First-principles data

crystal, symmetry, theory, remark, ratio of the best direction's lattice thermal conductivity to the worst's at 300 K by the Boltzmann equation in HSE06, lattice thermal conductivity in its worst direction at 300 K by the Boltzmann equation in HSE06 [W/(m K)], mean lattice thermal conductivity in HSE06 at 300 K [W/(m K)]
LiVRuSi, P4/nmm, Boltzmann equation in the hybrid HSE06, without scattering by electrons, 4.88, 4.46, 16.0